First-principles data

## low-cristobalite SiO2(101) (single-silanol coverage: 4.9 nm⁻²), band of the bend of OH bonded to two Hf (the higher in wavenumber of 2 such; one mode per cell) at the reacting site after the step Hf-O-H* + HfCl4 → Hf-O-HfCl3* + HCl (earlier: HfCl4 binds at O-H and loses Cl as HCl, then H2O replaces the grafted group's Cl with OH, releasing HCl (three times)), 1.6 nm² supercell
rev-vdW-DF2 results
remark: not checked against measurements; the product may have lower forms
IR intensity per cell with the field normal to the surface: 35 km/mol